First-principles data

formula  space group  case  theory  remark  result  lab value
rhombohedral Co3NiTaTi  R3m, No. 160  -  GGA-PBEsol  -  density of states within about 0.2 eV of the Fermi level 1.416 states/eV per atom; spin polarisation near the Fermi level -11.19 %; largest spin moment on one atom 0.197 μB  -
orthorhombic Cd2HgSeTe2  Imm2, No. 44  on the lattice of Pb2HgSeTe2  vdW-DF-cx  doubtful: a control may not isolate what it is meant to, or may not be quite as described  density of states within about 0.2 eV of the Fermi level 0.548 states/eV per atom  -
tetragonal InPd6Te  P4/mmm, No. 123  +2% uniaxial strain along [110], other dimensions held  optB88-vdW  -  density of states within about 0.2 eV of the Fermi level 0.634 states/eV per atom; energy relative to the unstrained cell 3.778 meV/atom; uniaxial stress, positive in tension 3.407 GPa  -
monoclinic Ba2CCl2N2  C2/m, No. 12  -  r²SCAN  -  lowest optical phonon at the zone centre (negative if imaginary) 66.88 cm⁻¹  -
WFe2Ni  P4/mmm  -  GGA-PBEsol  -  lattice constant a 3.608 Å; lattice constant c 3.515 Å; density 12.85 g/cm³; mean distance to the nearest neighbour 2.519 Å  -
rhombohedral AlGaIn3N5  R3m, No. 160  -  HISS  -  computed smallest direct gap 1.974 eV; hole mass (harmonic mean over directions) 0.488 m_e  -
cubic CaCoZn3  Pm-3m, No. 221  at 15 GPa  GGA-PBEsol  -  volume 16.1 Å³/atom  -
monoclinic O8SiSn2Zn2  C2/m, No. 12  -  r²SCAN  doubtful  hole mass (harmonic mean over directions) 3.436 m_e  -
rhombohedral Cs3F6Sb  R3, No. 146  -  SevenNet-l3i5 (machine-learned potential)  -  shear modulus (Hill average) 6.76 GPa; Young's modulus (Hill average) 18.38 GPa; elastic constant C11 35.92 GPa; elastic constant C12 22.70 GPa; elastic constant C13 14.11 GPa; elastic constant C33 27.07 GPa  -
orthorhombic LaPS  Pnma, No. 62  +1.5% uniaxial strain along [100]  r²SCAN  -  volume 23.5 Å³/atom  -
beta-FeSi2  -  +3% biaxial strain in the (100) plane  AM05  -  computed smallest direct gap 0.750 eV  unstrained FeSi2 (β, Cmce): smallest direct gap = 0.85 eV
orthorhombic N4Ta2TiZr  Pmm2, No. 25  -2% biaxial strain in the (001) plane  r²SCAN  -  volume 10.4 Å³/atom  -
hexagonal ordered GaSb0.25As0.75  P63mc, No. 186  -  PET-OMat-S (machine-learned potential)  -  volume 25.3 Å³/atom  -
Y2ScInN4  I-4m2  -  PET-MAD-S 1.6 (machine-learned potential)  without LO-TO splitting  highest zone-center phonon 465 cm-1  -
monoclinic F10Ga2GePb  C2, No. 5  -  GGA-PBEsol  -  lattice constant a 8.631 Å; lattice constant b 6.735 Å; lattice constant c 7.637 Å; density 4.891 g/cm³; mean distance to the nearest neighbour 1.957 Å; β of the conventional cell 111.3 °  -
ScF3  P63/mmc  -  GGA-PBEsol  -  formation energy -3.72 eV/atom  ScF3 (Pm-3m): formation enthalpy = -1629.2 kJ/mol (298 K)
rhombohedral BiPb2Se6Ti  R-3, No. 148  -3% biaxial strain in the (0001) plane  revTPSS  -  density of states within about 0.2 eV of the Fermi level 0.452 states/eV per atom  -
triclinic C3H6N8  P-1, No. 2  +2% biaxial strain in the (001) plane, other dimensions held  HISS  -  computed smallest direct gap 5.973 eV  -
orthorhombic As2BIn3P2  Cmm2, No. 35  -  r²SCAN+D4  -  computed band gap 0.39 eV  -
tetragonal Ca4O10Ti3  I4/mmm, No. 139  on the lattice of Ca4Zr3O10  HSE  -  computed band gap 3.02 eV  -
hexagonal RuSe2  P63/mmc, No. 194  -  r²SCAN  doubtful: it includes the strain energy of another functional's geometry  energy relative to the pyrite structure 347.7 meV/atom  -
tetragonal Ag2MgO2Se2Sr2  I4/mmm, No. 139  -  r²SCAN  -  volume 18.5 Å³/atom  -
NiAgSn2  P21/m  -  HSE  -  formation energy -0.01 eV/atom  -
orthorhombic CMo3  Pnma, No. 62  -  GGA-PBEsol  -  formation energy -0.03 eV/atom  -